Within r²SCAN with HSE06 band edges, the S_N defect in zincblende gallium(III) nitride (in the growth that favours it most) (remark: further charges may be stable) is found to have a formation energy with Fermi level at valence band top (charge +1) of -0.52 eV. Within HSE06 + SOC, electron carriers in Al2Zn2S5 (space group P2_1) is found to have a highest power factor over relaxation time (300 K) of 15 ×10¹⁰ W/(m K² s), a highest power factor over relaxation time (600 K) of 38 ×10¹⁰ W/(m K² s) and a highest power factor over relaxation time (900 K) of 53 ×10¹⁰ W/(m K² s). Within r2SCAN, CsMnC3N3 (space group Fm-3m) (at 300 K) is found to have a frequency below which heat is carried in 100 nm grains (90%) of 337 cm-1. Within HSE06 + SOC, mobile holes (h⁺) in cubic perovskite YbCsF3 (remark: The holes are so heavy that they may hop rather than move in bands, which the calculation assumes) is found to have a highest power factor over relaxation time (300 K) of 5.5 ×10¹⁰ W/(m K² s), a highest power factor over relaxation time (600 K) of 3.7 ×10¹⁰ W/(m K² s) and a highest power factor over relaxation time (900 K) of 2.6 ×10¹⁰ W/(m K² s). Within r²SCAN + SOC, InZn2Rh4Fe (space group P4/mmm) is found to have an orbital moments (spins along c, Fe) of 0.062 μB, an orbital moments (spins along c, Rh) of 0.016 μB, an orbital moments (spins along a, Fe) of 0.055 μB and an orbital moments (spins along a, Rh) of 0.019 μB. Mobile holes (h⁺) in Sn3Bi2Te2S4 (space group R-3m) was studied in r²SCAN + SOC (remark: The undoped crystal's own electrons and holes change the coefficient by 10 μV/K or more up to 10¹⁹ per cm³ at 300 K, up to 10²⁰ at 600 K and up to 10²⁰ at 900 K, and the second set's often at heavier doping and lower temperature too. Those values hang on the gap, and on giving electrons and holes the same relaxation time. r2SCAN usually makes a gap too narrow. HSE06 gives these bands a gap of 0.12 eV), where its highest power factor over relaxation time (300 K) equals 16 ×10¹⁰ W/(m K² s), its highest power factor over relaxation time (600 K) equals 31 ×10¹⁰ W/(m K² s) and its highest power factor over relaxation time (900 K) equals 39 ×10¹⁰ W/(m K² s). Within r2SCAN, RbRuOsO6 (space group Imma) is found to have a field gradient's asymmetry (Ru) of 0.20. Y2CaS4 (space group Pnma) was studied in r²SCAN + SOC, where its undoped Seebeck coefficient with scattering by density of states (900 K) equals -900 μV/K. Within r²SCAN + SOC, BiSb3Te6 (space group R3m) (remark: The undoped crystal's own electrons and holes change the coefficient by 10 μV/K or more up to 10¹⁹ per cm³ at 300 K, up to 10¹⁹ at 600 K and up to 10²⁰ at 900 K, and the second set's often at heavier doping and lower temperature too. Those values hang on the gap, and on giving electrons and holes the same relaxation time. r2SCAN usually makes a gap too narrow. HSE06 gives these bands a gap of 0.13 eV) is found to have a undoped Seebeck coefficient with scattering by density of states (300 K) of 16 μV/K. Within r2SCAN, the Ca_La-v_Al associate in rhombohedral lanthanum aluminum oxide (space group R-3c) (remark: the host may rearrange around Ca_La–v_Al(0); a level of Ca_La–v_Al may be missing) is found to have a metastable transition level above valence band (0/-1) of 0.62 eV. Within HSE06 + SOC, YZnGe (space group P63/mmc) is found to have a undoped Seebeck coefficient (a, 300 K) of -9 μV/K. Within r2SCAN, In2MgGeN4 (space group I-42m) (remark: signs depend on the cell's orientation) is found to have a second-harmonic coefficient (d14) of -0.82 pm/V. Cu3PtPd2 (space group Cmmm) was studied in r2SCAN, where its field gradient Vzz (Pt) equals 0.75 ×10²¹ V/m² and its field gradient's asymmetry (Pt) equals 0.80. Within r²SCAN+rVV10, the orthorhombic GeSe(100)/trigonal GeO2(10-11) interface is found to have a work of separation of 0.47 J/m² and an interface dipole of -1.16 eV. Ag2RuO2F4 (space group C2/m) was studied in r²SCAN+rVV10 shifted to the HSE06 gap, where its refractive index at 589 nm equals 3.57. Within r2SCAN, InPt2Mg2 (space group P4/mbm) is found to have a field gradient Vzz (Pt) of -13.0 ×10²¹ V/m² and a field gradient's asymmetry (Pt) of 0.13.